Computed values

compound; symmetry; case; method; result
Pb3CdSe4; R-3m; on the lattice of Pb3CdS4; GGA-PBEsol; "⟨dNN⟩ 2.864 angstrom; average Se-site bond length (6 nearest neighbors) 2.890 angstrom"
SrMg2Sb2; P-3m1; +2% biaxial strain in the (0001) plane, other dimensions held; GGA-PBEsol; "⟨dNN⟩ 3.008 angstrom; min. Sr–1NN distance 3.401 angstrom; longest Sr–neighbour distance in the first coordination sphere 3.401 angstrom"
CuInPd₂; No. 187; constrained to the Ag₂CuIn lattice; r²SCAN; "⟨dNN⟩ 2.820 angstrom; average Pd-site bond length (12 nearest neighbors) 2.917 angstrom"
hcp Hf; P63/mmc; +2% biaxial strain in the (0001) plane, other dimensions held; GGA-PBEsol; "⟨dNN⟩ 3.115 angstrom; min. Hf–1NN distance 3.115 angstrom; longest Hf–neighbour distance in the first coordination sphere 3.223 angstrom"
AlGa₂P₃; No. 156; constrained to the Ga₂AlAs₃ lattice; GGA-PBEsol; "⟨dNN⟩ 2.452 angstrom; average P-site bond length (4 nearest neighbors) 2.454 angstrom"
Ga₂La; No. 191; constrained to the YGa₂ lattice; r²SCAN; "⟨dNN⟩ 2.665 angstrom; average La-site bond length (12 nearest neighbors) 3.177 angstrom"
SnSi3; P3m1; on the lattice of GeSi3; GGA-PBEsol; "⟨dNN⟩ 2.345 angstrom; average Sn-site bond length (4 nearest neighbors) 2.449 angstrom"
AlN; -; +2% biaxial strain in (0001), no Poisson relaxation; GGA-PBEsol; "⟨dNN⟩ 1.920 angstrom; min. Al–1NN distance 1.920 angstrom; longest Al–neighbour distance in the first coordination sphere 1.920 angstrom"
C₂K₂O₆Sr; No. 166; constrained to the K₂CaC₂O₆ lattice; r²SCAN; "⟨dNN⟩ 1.666 angstrom; average Sr-site bond length (6 nearest neighbors) 2.404 angstrom"
zinc-blende ZnS; F-43m; +3% uniaxial strain along [001], other dimensions held; GGA-PBEsol; "⟨dNN⟩ 2.344 angstrom; min. S–1NN distance 2.344 angstrom; longest S–neighbour distance in the first coordination sphere 2.344 angstrom"
AuInPd₂; No. 164; constrained to the AuAg₂In lattice; GGA-PBEsol; "⟨dNN⟩ 2.867 angstrom; average Pd-site bond length (12 nearest neighbors) 2.954 angstrom"
Ag₂CdY; No. 225; constrained to the MgAg₂Cd lattice; GGA-PBEsol; "⟨dNN⟩ 2.852 angstrom; average Y-site bond length (8 nearest neighbors) 2.852 angstrom"
K4ZnAs2; R-3m; +2% biaxial strain in the (0001) plane, other dimensions held; GGA-PBEsol; "⟨dNN⟩ 2.915 angstrom; min. Zn–1NN distance 2.296 angstrom; longest Zn–neighbour distance in the first coordination sphere 2.296 angstrom"
Nb; -; -3% uniaxial deformation along [110], cell otherwise fixed; r²SCAN; "⟨dNN⟩ 2.802 angstrom; min. Nb–1NN distance 2.802 angstrom; longest Nb–neighbour distance in the first coordination sphere 2.859 angstrom"
Al4P3As; P-4m2; on the lattice of Ga4P3As; GGA-PBEsol; "⟨dNN⟩ 2.370 angstrom; average Al-site bond length (4 nearest neighbors) 2.378 angstrom"
Al; -; +1% uniaxial deformation along [110], cell otherwise fixed; GGA-PBEsol; "⟨dNN⟩ 2.839 angstrom; min. Al–1NN distance 2.839 angstrom; longest Al–neighbour distance in the first coordination sphere 2.867 angstrom"